At the r2SCAN level, Sn2ZnNiLa in P4/nmm shows a product of resistivity and electron mean free path along the least favourable axis of 39.8 ×10⁻¹⁶ Ω m².
According to r2SCAN, AlTa in Cmcm has a product of resistivity and electron mean free path along the least favourable axis of 15.7 ×10⁻¹⁶ Ω m².
At the r2SCAN+rVV10 level, La4Sb2AsSe in P2/m shows a product of resistivity and electron mean free path along the least favourable axis of 33.6 ×10⁻¹⁶ Ω m².
At the r2SCAN+rVV10 level, Y4LaSb5 in Immm shows a product of resistivity and electron mean free path along the least favourable axis of 85.9 ×10⁻¹⁶ Ω m².
At the r2SCAN level, Ga3Au2Sc3 in P-62m shows a product of resistivity and electron mean free path along the least favourable axis of 24.2 ×10⁻¹⁶ Ω m².
According to r2SCAN, PtMgCa2Ba in P4/mmm has a product of resistivity and electron mean free path along the least favourable axis of 31.1 ×10⁻¹⁶ Ω m² and a spin polarization of the current of 13 %.
At the r2SCAN+rVV10 level, Sr4MnAs4 in P42/nmc shows a product of resistivity and electron mean free path along the least favourable axis of 192 ×10⁻¹⁶ Ω m² and a spin polarization of the current of 100 %.
At the r2SCAN level, GaY2Si in Amm2 shows a product of resistivity and electron mean free path along the least favourable axis of 175 ×10⁻¹⁶ Ω m².
At the r2SCAN level, Ti3Si in Pmmn shows a product of resistivity and electron mean free path along the least favourable axis of 23.0 ×10⁻¹⁶ Ω m².
According to r2SCAN, PdIrSr4 in C2/c has a product of resistivity and electron mean free path along the least favourable axis of 56.6 ×10⁻¹⁶ Ω m².
At the r2SCAN level, Au4SnGe2 in C2/m shows a product of resistivity and electron mean free path along the least favourable axis of 29.6 ×10⁻¹⁶ Ω m².
According to r2SCAN, AuPdGe2 in P21/m has a product of resistivity and electron mean free path along the least favourable axis of 17.9 ×10⁻¹⁶ Ω m².
According to r2SCAN+rVV10, Sn5AsTe4 in I4/mmm has a product of resistivity and electron mean free path along the least favourable axis of 44.2 ×10⁻¹⁶ Ω m².
At the r2SCAN level, Zn2RhLa in Cmcm shows a product of resistivity and electron mean free path along the least favourable axis of 30.5 ×10⁻¹⁶ Ω m².
At the r2SCAN level, SnZn5Rh6 in Cmmm shows a product of resistivity and electron mean free path along the least favourable axis of 11.5 ×10⁻¹⁶ Ω m².
At the r2SCAN level, SnRu3Sc2 in Cmmm shows a product of resistivity and electron mean free path along the least favourable axis of 14.0 ×10⁻¹⁶ Ω m².